Computed values

At the r2SCAN+rVV10 level, the cesium rubidium hafnium telluride CsRbHfTe₃ (No. 15) shows a ⟨q_Bader⟩(Cs) of 0.78 e, a ⟨q_Bader⟩(Rb) of 0.79 e, a ⟨q_Bader⟩(Hf) of 1.82 e and a ⟨q_Bader⟩(Te) of -1.13 e.
According to DFT (r2SCAN), the Mg-Nb-Ni compound MgNbNi₂ (No. 225) has a ħω_p of 4.21 eV, an RMS Fermi velocity of 3.16 ×10⁵ m/s, a ρ_0λ product of 9.42 ×10⁻¹⁶ Ω m² and a current spin polarisation P of -2 %.
At the DFT (r2SCAN) level, the 151Eu Mössbauer spectrum of EuMn4Al8 (I4/mmm) shows a europium isomer shift referenced to EuF₃ of -5.6 mm/s, a signed quadrupole coupling constant (QCC) of Eu of 8.12 mm/s, an electric field gradient V_zz at Eu of 6.46 ×10²¹ V/m² and an asymmetry parameter of the electric field gradient at Eu of 0.00.
According to DFT (r2SCAN), the Pd-Cu-Ga compound Pd₂Cu₃Ga₈ (No. 65) has an optical absorption per unit volume of a small spherical particle in water between 400 and 700 nm of 12 μm²/μm³ and an optical absorption per unit volume of a small spherical particle in water between 700 and 1350 nm of 3.6 μm²/μm³.